## ZrBr (R-3m)
RPBE//rev-vdW-DF2 results
remark: not checked against measurements; its phonons are doubtful
harmonic enthalpy of formation at 298 K (from solid Zr and Br2 gas at 1 bar): -0.949 eV/atom